Calculated properties

Ru3 Ta2 Zn2 in I4/mmm / r2SCAN / net magnetic moment 0.0 μB/atom
(N2O)(CF4)2(PF5)5 in R3m / DD-r2SCANH / calculated band gap 11.9 eV
Ca3 F10 Sr2 in R$\bar{3}$m, ion: Mn2+ / r2SCAN+U, scaled to measurement / energy of Mn²⁺'s emission from r2SCAN+U 2.45 eV
Bi3 Li4 Sb1 Se8 in P3m1 / r2SCAN+rVV10 / binding energy of a hydrogen-like acceptor 11.2 meV / orbital radius of a hydrogen-like acceptor 19.1 Å / binding energy of a hydrogen-like donor 4.6 meV / orbital radius of a hydrogen-like donor 47.2 Å / static permittivity that screens a point charge 35.4
LiPtZn2 in Fm-3m / r2SCAN+rVV10 / volume 14 Å³/atom
N32 Zr31 in Pm$\bar{3}$m / r2SCAN / formation energy -1.9 eV/atom
Co2 O6 Se1 Te1 in R3 / r2SCAN+U+rVV10 / exfoliation energy 19.4 meV/Å²
In1 Na5 O4 in Pmmn / HSE06 / calculated least direct gap 3.31 eV / density 3.19 g/cm³ / energy above competing phases -16 meV/atom